Computed values

| Compound | System | Functional | Remark | NQCC C_Q for Ga-71 [MHz] |
|---|---|---|---|---|
| a-InGaZnO4 (cooling rate 270 K/ps) | Ga atom (bonded to 4 O; to 5 O without the defect; 2.38 Å from the defect) at an O vacancy holding two H (charge +2; as one H on metal and a hydroxyl; the missing O was bonded to 2 Ga and 1 Zn; nearest metals Ga at 1.8 Å, Zn at 1.9 Å, Ga at 2.4 Å, In at 2.8 Å and Zn at 3.6 Å) | LAK on r2SCAN geometries | such values missed their lab check; a learned potential made the glass; includes a lasting rearrangement of the glass; the sign means little, as η is near 1 | 27.2 |
| amorphous Ga2O3 | Ga atom (bonded to 5 O at 1.83 to 2.15 Å) (the lower in coupling of 2 such), defect-free, quenched sample 2 | r2SCAN with semicore states | such values missed their lab check; a learned potential made the glass | -23.2 |
| amorphous In-Ga-Zn oxide (In:Ga:Zn = 1:3:2) | Ga atom (bonded to 4 O; 3.74 Å from the defect) at an O vacancy holding one H (charge +1; as H on metal; the missing O was bonded to 2 In and 1 Ga; nearest metals Ga at 1.8 Å, In at 2.1 Å, In at 2.2 Å, Ga at 3.1 Å and Ga at 3.2 Å) | HSE06 on r2SCAN geometries | such values missed their lab check; a learned potential made the glass | 16.3 |